| formula | space group | case | functional | remark | highest Γ-point phonon frequency [1/cm] |
|---|---|---|---|---|---|
| InGaPAs | Pmm2 | +1.2% uniaxial strain parallel to [010] | SevenNet-l3i5+D3(BJ) (machine-learned potential) | without LO-TO splitting | 334 |